formula & system & theory & remark & net number of Pt atoms deposited per unit area per cycle at 100 °C [atoms/nm²] \\
\hline
thermal atomic layer deposition of Pt on Pt(111) using Pt(CH3)2(CO)2, O2 and NH3, pulsed in that order & doses: 10 Pa for 2 s then 100 Pa for 10 s then 100 Pa for 10 s, with 5 s purges & a mean-field microkinetic model on optB88-vdW//rev-vdW-DF2 (worse than guessing on published processes) & this model missed its lab check; the model has no sink for the precursor's carbon, so any that stays limits growth; saturation is unsure, as dense layers rebuild the surface; self-limited growth, with solid C favoured & 5.0 \\